Computed values

compound; symmetry; case; method; result
Sc2IrSn; P4/mmm; -; optPBE-vdW; density of states within about 0.2 eV of the Fermi energy 0.617 states/eV per atom
ε-Au3In; -; at 6 GPa; rMS-RPBEl; density of states within about 0.2 eV of the Fermi energy 0.288 states/eV per atom
MgGeZn3O5; Imm2, orthorhombic; on the lattice of MgCdZn3O5; SOGGA; density of states within about 0.2 eV of the Fermi energy 0.072 states/eV per atom
AgCuSn; Cc; -; DFT (LDA); density of states within about 0.2 eV of the Fermi energy 0.279 states/eV per atom
AgIn2; P6_3/mmc, hexagonal; -; optB88-vdW; density of states within about 0.2 eV of the Fermi energy 0.369 states/eV per atom
scandium monogermanide; Cmcm, orthorhombic; +4.5% shear strain between [001] and [100]; HISS; "density of states within about 0.2 eV of the Fermi energy 0.367 states/eV per atom; ⟨vF⟩ 6.161 10⁵ m/s; elastic strain energy 13.19 meV per atom; shear stress component 4.997 GPa"
Mg6Pd2Cu; P-3m1; -; TM; density of states within about 0.2 eV of the Fermi energy 0.367 states/eV per atom
FePbF6; R-3, rhombohedral; on the lattice of FeSnF6; r2SCAN+rVV10; "density of states within about 0.2 eV of the Fermi energy 0.132 states/eV per atom; spin polarisation of the electronic states near the Fermi level -61.98 %; highest spin magnetic moment among all atomic sites 4.040 Bohr magnetons"
CoTaO3; R-3, rhombohedral; on the lattice of CoVO3; BLYP; "density of states within about 0.2 eV of the Fermi energy 0.496 states/eV per atom; spin polarisation of the electronic states near the Fermi level -97.58 %; highest spin magnetic moment among all atomic sites 1.853 Bohr magnetons"
VFe4AlSn2; R-3m, rhombohedral; -; DFT (LDA); density of states within about 0.2 eV of the Fermi energy 0.503 states/eV per atom
NbRuCu; I4mm, tetragonal; -; r2SCAN+SOC; "density of states within about 0.2 eV of the Fermi energy 0.615 states/eV per atom; ⟨vF⟩ 2.095 10⁵ m/s"
TaNb7; P4/mmm; -; DFT-r2SCAN; density of states within about 0.2 eV of the Fermi energy 1.462 states/eV per atom
WMoPt2; I4/mmm, tetragonal; -; DFT-PBEsol; "density of states within about 0.2 eV of the Fermi energy 0.764 states/eV per atom; ⟨vF⟩ 3.931 10⁵ m/s; Hill-averaged shear modulus GH 161.6 GPa; isotropic Young's modulus in the Voigt–Reuss–Hill (VRH) scheme 413.8 GPa; elastic tensor component C11 432.0 GPa; elastic tensor component C12 292.0 GPa"
La2AsBi; R-3m, rhombohedral; -; DFT-HSE06; "density of states within about 0.2 eV of the Fermi energy 0.088 states/eV per atom; Hill-averaged shear modulus GH 36.27 GPa; isotropic Young's modulus in the Voigt–Reuss–Hill (VRH) scheme 90.56 GPa; elastic tensor component C11 103.9 GPa; elastic tensor component C12 31.62 GPa; elastic tensor component C13 43.46 GPa"
LaPt2Zn2; P4/mmm; -; MS2; density of states within about 0.2 eV of the Fermi energy 0.462 states/eV per atom
TaW3Mo3Al; R3, rhombohedral; -; HISS; density of states within about 0.2 eV of the Fermi energy 0.676 states/eV per atom
TiMo2; Cmcm, orthorhombic; -; DFT-r2SCAN; "density of states within about 0.2 eV of the Fermi energy 0.835 states/eV per atom; Drude plasma energy ħω_p averaged over directions 5.747 eV; directionally averaged resistivity–mean free path product 7.994 10⁻¹⁶ Ω m²"
Rh2PdAl3; P4/mmm, tetragonal; -; DFT-PBEsol; "density of states within about 0.2 eV of the Fermi energy 0.332 states/eV per atom; Hill-averaged shear modulus GH 78.37 GPa; isotropic Young's modulus in the Voigt–Reuss–Hill (VRH) scheme 207.4 GPa; elastic tensor component C11 304.3 GPa; elastic tensor component C12 125.5 GPa; elastic tensor component C13 170.8 GPa"
W2MnRu; Fm-3m, cubic; -; DFT-HSE06; "density of states within about 0.2 eV of the Fermi energy 0.707 states/eV per atom; spin polarisation of the electronic states near the Fermi level 14.60 %; highest spin magnetic moment among all atomic sites 3.454 Bohr magnetons"
Au2CuZn4; R-3m, rhombohedral; -; MS-B86bl; density of states within about 0.2 eV of the Fermi energy 0.272 states/eV per atom
ScZr2MgN; P4/mmm, tetragonal; on the lattice of ScZr2ZnN; DFT-HSE06; density of states within about 0.2 eV of the Fermi energy 0.331 states/eV per atom
Ge2STe3; Cm, monoclinic; -; optB86b-vdW; density of states within about 0.2 eV of the Fermi energy 0.174 states/eV per atom
Pt2Si; I4/mmm; -; MGGAC; "density of states within about 0.2 eV of the Fermi energy 0.238 states/eV per atom; ⟨vF⟩ 11.07 10⁵ m/s"
SrZn3O4; Pm-3m, cubic; -; DFT-PBEsol; "density of states within about 0.2 eV of the Fermi energy 0.181 states/eV per atom; Hill-averaged shear modulus GH 70.00 GPa; isotropic Young's modulus in the Voigt–Reuss–Hill (VRH) scheme 180.3 GPa; elastic tensor component C11 237.6 GPa; elastic tensor component C12 93.40 GPa; elastic tensor component C44 68.63 GPa"